Simulation summary

* Nb4SnC2P [P-6m2]: r²SCAN C 2p orbital occupancy per atom 3.2, carbon 2p band centre (filled states only, Fermi level at zero) -4.70 eV, P 3p orbital occupancy per atom 3.6, phosphorus 3p band centre (filled states only, Fermi level at zero) -4.19 eV
* orthorhombic Cm₂Tl₃Pb₃ [Pmmm, orthorhombic]: r²SCAN DFT+SOC formation energy -0.341 eV atom⁻¹, DOS(EF) (with SOC) 0.60 per eV per atom
* CsHoSnCl6 [P312]: r2SCAN+rVV10 shifted to the HSE06 gap ordinary refractive index at 589 nm 1.81, nc(589 nm) 1.76
* PbTaS2 [P63/mmc]: r²SCAN Im ε_inter at ħω = 3 eV 8.9, Im ε_inter at ħω = 5 eV 7.9
* Cs2CrPu2Se6 [C2/m]: r2SCAN+rVV10 DOS(EF) (with SOC) 0.72 per eV per atom
* monoclinic C₃Cr₄Ga₃Mn₂ [C2/c, monoclinic]: r²SCAN Cr 3d orbital occupancy per atom 5.1, chromium 3d band centre (filled states only, Fermi level at zero) -2.48 eV, Mn 3d orbital occupancy per atom 5.6, manganese 3d band centre (filled states only, Fermi level at zero) -2.83 eV, Ga 4s orbital occupancy per atom 1.1, gallium 4s band centre (filled states only, Fermi level at zero) -6.72 eV
* cubic Ba₂BiLaO₆ [Fm-3m, cubic]: r²SCAN formation energy relative to the convex hull 29 meV per atom, cohesion energy 5.30 eV atom⁻¹, crystallographic density Dx 6.90 g/cm3, DFT+SOC formation energy -2.524 eV atom⁻¹
* tetragonal CO₄Ti₈ [P-4m2, tetragonal]: r²SCAN Ti-3d N(EF) per eV per Ti atom 1.04, C-2p N(EF) per eV per C atom 0.15, O-2p N(EF) per eV per O atom 0.090
* SrNiGa4 [Cmcm]: r²SCAN elastic constant C44 43.1 GPa, elastic constant C55 59.8 GPa, elastic constant C66 44.2 GPa
* orthorhombic Ir₅PdY₆ [Immm, orthorhombic]: r²SCAN mean atomic volume 20.1 Å3/atom
* rhombohedral AsBiSb₂ [R3m, rhombohedral]: r2SCAN+rVV10 rigidity modulus 15.6 GPa, E-modulus 40.0 GPa, ν 0.28, crystallographic density Dx 7.11 g/cm3, inverse volume compressibility 27.1 GPa, universal anisotropy index (5G_V/GR + KV/KR − 6) 1.4
* rhombohedral PaRb₃Sc₃Te₈ [R-3m, rhombohedral]: HSE06 calculated energy band gap 1.57 eV